baddeleyite-type HfO₂, (Y_Hf–Ti_Hf) defect complex, lowest-energy configuration for each charge state / DFT-HSE06 (remark: the pair may not be bound; not checked against measurements) / V_rel (q = -2, E_F = VBM) 6.2 Å3 / charge-state -2 relaxation volume, Fermi level pinned to the conduction band edge 6.1 Å3
CH₃CH₂OH* dissociation to CH₃CHOH* and H* on Ru(0001) with 1.9 preadsorbed methylcyclopentadienyl groups per nm², periodic surface cell of 1.59 square nanometres / rev-vdW-DF2 (remark: not checked against measurements) / reaction energy with each species adsorbed separately -0.21 eV
monoclinic ZrO₂ in P2₁/c, (Ga_Zr–Ga_Zr) defect complex, in the q = 0 charge state / DFT-r2SCAN / net Bader charge of one oxygen atom located 0.7 Å from the centre of the defect -0.69 e / net Bader charge of one oxygen atom located 1.2 Å from the centre of the defect -0.76 e / net Bader charge of one oxygen atom located 2.4 Å from the centre of the defect -1.30 e / net Bader charge of one oxygen atom located 2.5 Å from the centre of the defect -1.35 e / 2-atom average of the O net atomic charge (Bader) at 3.0 Å from the defect center -1.31 e / 2-atom average of the O net atomic charge (Bader) at 3.1 Å from the defect center -1.32 e
H_i point defect near the interface of a-Al₂O₃ on a-Si₃N₄, d = 2.3 Å from interface 2 into a-Si₃N₄, bonding: 1 N (q = +1), 1 Al + 1 Si (q = -1) / TASK (remark: one site in one model; shallow levels aren't counted; its depth differs with its charge) / stable charge state at the VBM of amorphous Si₃N₄ 1 e / stable charge state with the Fermi level at the conduction band minimum of a-Si₃N₄ -1 e
OCFO/Ir(100) / RPBE//rev-vdW-DF2 (remark: the same calculation in rev-vdW-DF2 missed its lab check) / formation energy w.r.t. H₂O(g) + CH₄(g) + HF(g) + H₂(g) 2.46 eV
Al in Fm3̄m, Iᵢ defect, I on the Al site with the host atom pushed off it, p(I2) = 1 bar, assuming no compound formation / PBEsol on rescaled r²SCAN geometries (remark: not checked against measurements; the small cell strains the interstitial, raising its energy) / log₁₀ solubility of I (I/host atomic ratio) at 100 °C -74.2 / log₁₀ solubility of I (I/host atomic ratio) at 400 °C -42.6 / log₁₀ solubility of I (I/host atomic ratio) at 800 °C -27.9
exchange reaction SnH₃Cl(g) + BH₃(g) → SnH₄(g) + BH₂Cl(g) / r²SCAN-D4//ωB97X-D3(BJ) (remark: not checked against measurements) / enthalpy change of the reaction at 298 K -18.5 kJ mol⁻¹
α-cristobalite SiO2(101) with 4.9 single silanols per nm², surface O atom (bonded to Si, and to Hf of the adsorbate; 0.3 Å below the adsorbate-free surface's top heavy atom) beside the adsorbed product of the step O-Hf(NEt2)3* + H2S → O-Hf(NEt2)2(SH)* + HNEt2 (earlier: Hf(NEt2)4 binds at O-H and loses NEt2 as HNEt2), coverage 0.61 per nm² / r²SCAN on r²SCAN+rVV10 geometries (remark: the product may have lower forms) / ground-state Bader charge of O -1.48 e / Bader charge on core-ionised O, counting the hole's positive charge -0.84 e
zinc-blende ZnS(110), with one H2S for each top Zn, a third of them split into SH and H, surface Zn atom (bonded to 3 S, and to Cl of the adsorbate; 2.0 Å below the adsorbate-free surface's top heavy atom) beside reacted HCl (split into Cl (on Zn) and H (on S)), coverage 0.82 per nm² / r²SCAN on r²SCAN+rVV10 geometries (remark: the surface is metastable, as it has a lower form; other products may be lower) / ground-state Bader charge of Zn 0.99 e / Bader charge on core-ionised Zn, counting the hole's positive charge 1.49 e
CCHC(CC)CC adsorbed on RuAl(110) exposing both Al and Ru atoms / rev-vdW-DF2 (remark: this method missed its lab check) / formation energy with CH₄(g) and H₂(g) as reference states 9.90 eV
diamond cubic Si in Fd-3m, Pt on Si's site next to S on Si's site, charge +1, spin 1/2, about C1 symmetry, nucleus: Pt with 3 Si at 2.33 to 2.35 Å and 1 S at 2.45 Å, part of the defect and with the most spin / DFT-HSE06 (remark: transition-metal guests' couplings missed their lab check; much of the isotropic part may be the PAW potential's error; the orbital term is left out, and may be large) / isotropic ¹⁹⁵Pt hyperfine coupling constant A_iso -298 MHz
the reaction SiHBr2* → SiHBr* + Br* on W(110) / harmonic transition-state theory on RPBE//rev-vdW-DF2 / log₁₀ of the forward rate constant k_f (s⁻¹) at 200 °C 12.1 / log₁₀ of the forward rate constant k_f (s⁻¹) at 300 °C 12.1 / log₁₀ of the forward rate constant k_f (s⁻¹) at 400 °C 12.2 / log10 of the site-normalized backward rate constant in s⁻¹ at unit coverages, 300 °C 2.5